Simulation summary

## wurtzite AlN, complex of an Al vacancy defect and substitutional Sc on the Al site (Vac$_\text{Al}$–Sc$_\text{Al}$), charge 0, spin 3/2, about Cs symmetry, nucleus: Al with 4 N at 1.88 to 1.89 Å, 1.89 Å from the atom with the most spin, mean of 2 alike
PBEsol on HSE06 geometries results
quadrupole coupling constant C$_Q$(²⁷Al): 2.88 MHz
atomic spin population (Voronoi partitioning): 0.006 electrons

## sapphire (Al$_2$O$_3$), complex of substitutional Ge on the Al site and substitutional Ge on the Al site (Ge$_\text{Al}$–Ge$_\text{Al}$), charge +1, spin 1/2, about C3 symmetry, nucleus: Al with 6 O at 1.83 to 2.00 Å, 3.4 Å from the atom with the most spin, mean of 3 alike
HSE06 results
remark: this charge is never the stable one; the sign means little, as η is near 1
quadrupole coupling constant C$_Q$(²⁷Al): -2.98 MHz
quadrupolar asymmetry parameter η$_Q$: 0.92